First-principles data

We ran r2SCAN ΔSCF on r2SCAN+rVV10 geometries on a surface Al atom (bonded to 9 Al, and to Zr of the adsorbate; level with the adsorbate-free surface's top heavy atom; one of 2 alike) beside intact adsorbed ZrCl4 on adsorbate-free Al(111) (adsorbed at a surface density of 0.91 × 10¹⁴ per cm²) (remark: its lab check passed, but had no case like this) and found that its Al 2p3/2 core-electron binding energy (CEBE) from EF on a scale anchored to one measured line is 72.42 eV, its ΔEB(Al 2p3/2) relative to the substrate line is -0.23 eV, its Al 2p3/2 initial-state shift vs. the substrate line is -0.26 eV and its Al 2p3/2 XPS shift due to final-state effects, measured from the substrate's own peak is 0.03 eV.
We ran ωB97X-D3(BJ) on gaseous SiF3Cl⁺ (doublet, cation of: chlorotrifluorosilane) and found that its zero-point energy is 0.291 eV, its lowest harmonic vibrational wavenumber is 117 1/cm and its highest ν_harm is 1128 1/cm.
When gaseous ZrCl(OMe) (name: chloro(methoxo)zirconium) is calculated with ωB97M-V without VV10//ωB97X-D3(BJ) (remark: not checked against measurements; a ground state's spin is unsure), the electronic contribution to the mean static polarizability is 15.9 Å³.
We ran PBE0-D3(BJ)//ωB97X-D3(BJ) on the gas-phase dissociative electron attachment e⁻ + TiCp(NH2)3 → Ti(NH2)3 + Cp⁻ (remark: not checked against measurements) and found that its thermochemical reaction threshold ΔE(0 K) is 1.47 eV.
When the gas-phase dissociation SiH3(OPh) → SiH2(OPh) + H is calculated with r2SCAN-D4//ωB97X-D3(BJ) (remark: not checked against measurements), the bond dissociation energy at 0 K is 3.73 eV.
We ran LAK on r2SCAN geometries on an O atom (bonded to 2 In and 1 Zn at 1.92 to 2.10 Å) in amorphous In-Ga-Zn oxide (In:Ga:Zn = 5:1:6) (defect-free, quenched sample 2) (remark: such values missed their lab check; a learned potential made the glass; the sign means little, as η is near 1) and found that its ¹⁷O quadrupole coupling C_Q (eQV_zz/h) is -3.84 MHz.
When P on O's site in InGaZnO4 (space group P2/m) (with its cations ordered, on the O site with 2 Ga + 2 Zn neighbours at a mean 2.03 Å, net spin 0 μB at charge +1 and 1 μB at charge 0, in a metastable form at charge +1) is calculated with HSE (remark: one charge is never the lowest (negative U); one vibration describes it poorly; from an extrapolated curve; such barriers missed their lab check, and real ones can be far lower), the electron capture barrier from Marcus theory (initial charge state +1) is 0.18 eV.
When t-Hf₀.₅Zr₀.₅O₂:Mn (P42/nmc) with 3.12% Mn on the cation sublattice and 1.56% charge-compensating V_O on the O sublattice (no applied stress, one SQS realization with cell contents Zr₁₆Hf₁₅MnO₆₃) is calculated with r2SCAN+rVV10, the density ρ is 8.120 g/cm^3 and the ω_eff of the polar phonons is 176 1/cm.
We ran HSE06 (relaxed in HSE06) on N_O in amorphous In-Ga-Zn-O (In:Ga:Zn = 1:3:2) (n-type limit (EF at the CBM), references ½N₂ and ½O₂) (remark: a learned potential made the glass; not checked against measurements, and a related check on crystals missed) and found that its standard deviation of the formation energy over sites, charge state +1 is 0.35 eV, its standard deviation of the formation energy over sites, charge state 0 is 0.22 eV and its standard deviation of the formation energy over sites, charge state -1 is 0.28 eV.
When a free-standing 0.93 nm thick (111) film of NiSi2 (space group Fm-3m) (9 atomic layers, both faces Si-terminated and cut 0.78 Å above the next Ni layer) is calculated with r²SCAN (remark: not checked against measurements), the excess energy with respect to bulk at 0 K is 0.196 eV atom⁻¹ and the effective surface energy γ_eff at 0 K (excess energy per nominal area) is 1.12 J/m^2.
We ran r2SCAN with HSE06 band edges on Co in an interstitial position in β-MoSi₂ (space group P6₂22, #180) (growth conditions chosen to minimise the dopant's formation energy, Co chemical potential -0.5 eV referenced to the element) (remark: an unsure finite-size correction; a lower state may be missing; not checked against measurements) and found that its charge-state -1 formation energy (EF at the VB maximum) is 2.79 eV and its defect formation energy E^f for a mid-gap Fermi level is 2.53 eV.
We ran HSE on a substitutional Au impurity at the Hf site in baddeleyite-type HfO₂ (total spin moment of 1 μB in the +2 charge state and 0 μB in the +1 charge state) (remark: the host itself traps this carrier about as well) and found that its charge-state transition level (2+/1+) referenced to the VBM is 0.26 eV and its charge-state transition level (2+/1+) under the CBM is 5.46 eV.
When the gas-phase dissociative electron attachment e⁻ + nPr → C2H4 + CH3⁻ (parent molecule: propyl radical) is calculated with B2GP-PLYP-D3(BJ)//ωB97X-D3(BJ) (remark: not checked against measurements), the thermochemical reaction threshold ΔE(0 K) is 1.02 eV.
We ran optB88-vdW//r2SCAN+rVV10 on the reaction MoOCl4 → MoOCl4* (between the inhibitors) at a full inhibitor layer of butanal (bound by butanal → C4H7O* + ½ H2; 5.9 per nm²), less one molecule per cell, on clean molybdenum (110) surface (A = 1.54 nm² per cell) (remark: not checked against measurements; the top may be a constrained point on the way into the layer) and found that its ETS relative to the separated reactants is -1.07 eV.
When a C atom (bonded to H and 2 C, and to Al of the surface) of intact adsorbed thiophene on Al₂O₃(0001) (α phase, clean surface) (adsorbed at a surface density of 0.73 × 10¹⁴ per cm²) is calculated with r2SCAN ΔSCF on r2SCAN+rVV10 geometries (remark: not checked against measurements), the core-level C 1s binding-energy shift (relative to C bonded to H and 2 C in gaseous thiophene) is 0.28 eV, the initial-state part of the C 1s shift (relative to C bonded to H and 2 C in gaseous thiophene) is 1.20 eV and the final-state (screening) part of the C 1s shift (relative to C bonded to H and 2 C in gaseous thiophene) is -0.92 eV.
We ran PBEsol (partly with r2SCAN force constants) + T-matrix and Boltzmann transport on a substitutional Mg impurity at the C site in 3C-SiC (1E20 defects/cm3 of charge +4, Mg shifted off its lattice site (interstitial-like, adjacent vacancy), phonon scattering by carriers not included) (remark: the same calculation in r2SCAN missed its lab check on dopants that give free carriers; the defect's scattering is probably a little low; may not be converged in the phonon mesh; from a small supercell, whose images affect the defect strongly) and found that its lattice thermal conductivity at 300 K with defect scattering from force-constant changes only is 166 W/mK.
We ran DD-RSH-CAM on a substitutional Sb impurity at the Se site in As₂Se₃ (space group C2/m, #12) (4i Wyckoff site, 3 As neighbours, mean distance 2.58 Å) (remark: this charge state isn't settled) and found that its nearest-neighbour Sb–Se distance, charge state +3 is 2.60 Å, its Sb displacement from the ideal lattice site, charge state +3 is 1.77 Å, its nearest-neighbour Sb–Se distance, charge state +2 is 2.55 Å, its Sb displacement from the ideal lattice site, charge state +2 is 0.76 Å, its nearest-neighbour Sb–Se distance, charge state +1 is 2.57 Å and its Sb displacement from the ideal lattice site, charge state +1 is 0.83 Å.
We ran rev-vdW-DF2 on COH/Al₃Ti(110) (Al-terminated) (remark: this method missed its lab check) and found that its formation energy referenced to gas-phase CH₄, H₂O and H₂ is 2.12 eV.
We ran r²SCAN on Ir substituting for Ru in amorphous Ru₄₆W₂₈N₂₆ (site-averaged) (remark: not checked against measurements; a learned potential made the glass; only 2 sites gave a value) and found that its E_f of the substitutional defect relative to bulk Ir and bulk Ru is 0.02 eV.
We ran r²SCAN on Gd-doped wurtzite Ga₀.₇₅Sc₀.₂₅N with Gd on 2.08% of cation sites (σ = 0, monodomain, single SQS configuration, Ga₃₅Sc₁₂GdN₄₈) (remark: the same calculation in r2SCAN+rVV10 missed its lab check) and found that its piezoelectric strain coefficient d33 is 9.0 pm/V, its piezoelectric strain coefficient d31 is -3.6 pm/V, its piezoelectric strain coefficient d15 is -3.4 pm/V and its piezoelectric strain coefficient d33,f of a laterally clamped film, along c is 5.73 pm/V.
We ran r2SCAN+rVV10 on the reaction BH3(g) → BH2* + H* (dissociative adsorption) at the two atoms of one dimer (bare Ge and bare Ge) on clean Si(001)-2×1 terminated by a monolayer of Ge (A = 2.36 nm² per surface cell) (remark: not checked against measurements) and found that its pre-reaction adsorption energy, negative when bound is -1.52 eV and its E_rxn (product vs. separated reactants) is -1.50 eV.
When zinc blende GaN (no applied stress or strain) is calculated with r²SCAN, the unit-cell edge length a is 4.499 Å.
We ran transition-state theory on rev-vdW-DF2//r2SCAN+rVV10 on MoO2Br2 adsorbed on a full inhibitor layer of acetic acid (bound by AcOH + OH* → C2H3O2* + H2O; 3.4 per nm²), less one molecule per cell, on amorphous SiO2 with 4.1 OH per nm² (1.45 nm² cell, gas at 10 Pa) (remark: not checked against measurements; one patch of a glass that a learned potential made; the slab has a lower form; with estimated vibrations) and found that its base-10 logarithm of the equilibrium fractional coverage of the intact adsorbate at 400 °C, without reactions is -9.0.
We ran ωB97M-V//ωB97X-D3(BJ) on the gas-phase dissociation BH(NEtMe)⁺ → B(NEtMe)⁺ + H (remark: not checked against measurements) and found that its 0 K dissociation energy is 4.89 eV.
When gaseous Al(CH3O)(CH3)2 (10 Pa partial pressure, N₂ buffer gas at 100 Pa) is calculated with unimolecular rate theory on ωB97M-V//PBE0-D3(BJ) (remark: this method missed its lab check on main-group rates), the log10 k_uni (k_uni in s⁻¹, summed over all one-step decomposition channels) at 100 °C is -14.3, the log10 k_uni (k_uni in s⁻¹, summed over all one-step decomposition channels) at 200 °C is -8.5, the log10 k_uni (k_uni in s⁻¹, summed over all one-step decomposition channels) at 300 °C is -4.7, the log10 k_uni (k_uni in s⁻¹, summed over all one-step decomposition channels) at 400 °C is -2.0 and the temperature at which the overall one-step unimolecular dissociation rate reaches 0.01 s⁻¹ is 400 °C.
We ran r2SCAN+rVV10 on a parallel bilayer of WSe2 with its upper layer shifted 1/6 of the cell's long diagonal from AbA AbA stacking (under a vertical pressure of 0.5 GPa, sites lettered from the bottom, anions in capitals, AbA BcB is at 1/3) (remark: not checked against measurements) and found that its relative stacking enthalpy (AbA BcB set to zero) is 53.19 meV per unit cell, its vertical separation between the closest atomic planes of neighboring layers is 3.547 Å and its electrostatic potential jump from the vacuum below to the vacuum above is -9.5 mV.
We ran PBE0-D3(BJ) on the gas-phase reaction Ru(acac)3 → Ru(acac)2(CH3) + CH3C(O)CHCO (acac: acetylacetonate) (remark: not checked against measurements) and found that its reaction enthalpy ΔrH at T = 298 K is 232.5 kJ/mol and its entropy of reaction at 298 K and 1 bar is 223 J/(mol K).
When an unsupported 2-cation-layer (001) slab cleaved from ferroelectric o-Hf₀.₅Zr₀.₅O₂ (Pca21) (P ∥ c, alternating Hf/Zr planes, 1 × (OH⁻ on the P+ face, H⁺ on the P− face) adsorbed per 26 Å²) is calculated with one-shot HSE06 on r2SCAN+rVV10 orbitals and geometries (remark: not checked against measurements), the energy of the parent bulk crystal relative to the bulk monoclinic (P21/c) phase is 66.7 meV per cation.
We ran transition-state theory on rev-vdW-DF2//r2SCAN+rVV10 on TiCl4 adsorbed on a full inhibitor layer of butanethiol (bound by BuSH + OH* → C4H9S* + H2O; 2.7 per nm²) on amorphous TiO₂ with 4.1 OH/nm² (A = 1.46 nm² per cell) (remark: not checked against measurements; one patch of a glass that a learned potential made; with estimated vibrations) and found that its kB T² d ln k_des/dT for molecular desorption at 250 °C is 1.32 eV, its log10 of the rate constant for non-dissociative desorption in s⁻¹ at 150 °C is 1.4, its log10 of the rate constant for non-dissociative desorption in s⁻¹ at 250 °C is 4.5 and its log10 of the rate constant for non-dissociative desorption in s⁻¹ at 350 °C is 6.5.
When a pair made of a substitutional Ti impurity at the In site and an O self-interstitial in c-In₂O₃ (charge 0, spin 1/2, on the In site with 6 O at a mean 2.19 Å, about C1 symmetry, nucleus: In with 6 O at 2.13 to 2.25 Å, 3.03 Å from the atom with the most spin) is calculated with r2SCAN on HSE06 geometries (remark: this charge is never the stable one; the isotropic part lacks core polarization), the isotropic hyperfine coupling constant a_iso for ¹¹⁵In is -48.6 MHz and the anisotropic ¹¹⁵In hyperfine interaction constant b (A∥ = a + 2b) is -1.50 MHz.
We ran HSE06 (relaxed in HSE06) on an O vacancy occupied by two H in amorphous Ga-Zn oxide with Ga:Zn = 1:2 (remark: a learned potential made the glass; not checked against measurements) and found that its SD over sites of the vacancy-filling reaction energy per H atom, H₂ gas as source, charge 0 before and 0 after filling, EF = E_CBM is 0.24 eV and its SD over sites of the vacancy-filling reaction energy per H atom, H₂ gas as source, charge +2 before and 0 after filling, EF = E_CBM is 0.31 eV.
When a Ni self-interstitial in Ni₃Si (space group Pm3̄m, #221) is calculated with RPBE + defect scattering theory (remark: not checked against measurements; may not be converged with the cell's size; a host atom left its site as it relaxed; another form has nearly the same energy), the dilute-limit defect resistivity per at.% is 54.4 μΩ cm per at.%.